Simulation summary

With DFT (r2SCAN), we obtain for Co4NiSi10 in C2/m (-3.6% uniaxial strain along [010]) a density of states N(E) averaged over approximately EF ± 0.4 eV of 0.261 states/eV per atom, a strain energy of 11.10 meV atom⁻¹ and a longitudinal stress in uniaxial tension (+) or compression (−) of -7.204 GPa.
With WC, we obtain for ordered Hf0.2Ti0.8Se2 in P-3m1 (at 1.5 GPa) a density of states N(E) averaged over approximately EF ± 0.4 eV of 0.293 states/eV per atom.
With PBE+D3(BJ), we obtain for TaS2 (tantalum disulfide) in Pa-3 a density of states N(E) averaged over approximately EF ± 0.4 eV of 0.840 states/eV per atom and an E − E_2H of 424.9 meV atom⁻¹.
With rSCAN, we obtain for Pt3Ni5Si4 in P3m1 (+2.25% biaxial strain in the (10-10) plane) a density of states N(E) averaged over approximately EF ± 0.4 eV of 0.386 states/eV per atom.
Calculations on Fe2PtNi9 in P4/mmm with DFT (r2SCAN) yield a density of states N(E) averaged over approximately EF ± 0.4 eV of 0.864 states/eV per atom, a spin polarisation in the vicinity of the Fermi level of -60.42 % and a largest atomic spin magnetic moment of 3.164 μB.
Calculations on NbW3Se8 in Pmm2 (-3% uniaxial strain along [100]) with PBE+D3(BJ) yield a density of states N(E) averaged over approximately EF ± 0.4 eV of 0.283 states/eV per atom, a strain energy of 11.41 meV atom⁻¹ and a longitudinal stress in uniaxial tension (+) or compression (−) of -6.110 GPa.
Calculations on ordered Hf0.25Zr0.75Si2 in C222 with vdW-DF-cx yield a density of states N(E) averaged over approximately EF ± 0.4 eV of 0.341 states/eV per atom.
With DFT-PBEsol, we obtain for TaV3O8 in Amm2 a density of states N(E) averaged over approximately EF ± 0.4 eV of 0.404 states/eV per atom, a spin polarisation in the vicinity of the Fermi level of 79.53 % and a largest atomic spin magnetic moment of 1.616 μB.
Calculations on ScMn4Al8 in I4/mmm with WC yield a density of states N(E) averaged over approximately EF ± 0.4 eV of 0.668 states/eV per atom.
Calculations on NbWB4 in P-6m2 with DFT-PBEsol yield a density of states N(E) averaged over approximately EF ± 0.4 eV of 0.239 states/eV per atom.
With PW91, we obtain for TaNb5N6 in P-6m2 a density of states N(E) averaged over approximately EF ± 0.4 eV of 0.208 states/eV per atom.
With DFT-PBEsol, we obtain for NbWAl10 in P312 (-0.75% biaxial strain in the (0001) plane) (remark: doubtful) a density of states N(E) averaged over approximately EF ± 0.4 eV of 0.302 states/eV per atom.
With DFT-PBE, we obtain for Hf3WO8 in P-4m2 a density of states N(E) averaged over approximately EF ± 0.4 eV of 0.318 states/eV per atom.
With DFT-PBEsol, we obtain for Li2FeO3 in C2/m a density of states N(E) averaged over approximately EF ± 0.4 eV of 0.417 states/eV per atom, a spin polarisation in the vicinity of the Fermi level of -99.59 % and a largest atomic spin magnetic moment of 1.681 μB.
With DFT (r2SCAN), we obtain for W2MoReS8 in P-6m2 a density of states N(E) averaged over approximately EF ± 0.4 eV of 0.241 states/eV per atom.
With DFT-PBE, we obtain for TaWMo2N2 in P21/m (+3% uniaxial strain along [100]) a density of states N(E) averaged over approximately EF ± 0.4 eV of 0.334 states/eV per atom.